Computed values

quartz (SiO2) (P3221), N-H pair (N_O–H_i), charge -1, spin 1/2, about C1 symmetry, nucleus: O with 2 Si at 1.60 to 1.62 Å, 3.63 Å from the atom with the most spin / HSE06 (remark: this charge is never the stable one) / principal component of A(¹⁷O) with the smallest absolute value: -12.1 MHz / ¹⁷O A-tensor eigenvalue of intermediate magnitude: -12.2 MHz / ¹⁷O principal hyperfine coupling constant (largest in magnitude): -13.4 MHz / core-polarization contribution to the ¹⁷O isotropic hyperfine coupling constant: -0.01 MHz
monoclinic HfO2 (P21/c), Mn on Hf's site, charge -2, spin 5/2, about C1 symmetry, nucleus: O with 2 Hf at 1.98 to 2.05 Å and 1 Mn at 2.11 Å, 2.11 Å from the atom with the most spin / HSE06 / principal component of A(¹⁷O) with the smallest absolute value: -6.26 MHz / ¹⁷O A-tensor eigenvalue of intermediate magnitude: -6.81 MHz / ¹⁷O principal hyperfine coupling constant (largest in magnitude): -9.62 MHz / core-polarization contribution to the ¹⁷O isotropic hyperfine coupling constant: 0.61 MHz